Simulation summary

formula; space group; system; method; result
SnGeSSe3; P21/m; +4.5% biaxial strain in the (100) plane; HSE06+D3; "largest Ge–ligand distance in the first coordination shell 2.614 angstrom; strain along the (100) plane normal -4.023 %"
orthorhombic Pt5Ag3; Amm2, No. 38; +0.5% equibiaxial strain in (001); HSE06; density of states within about 0.2 eV of the Fermi energy 0.576 states/eV per atom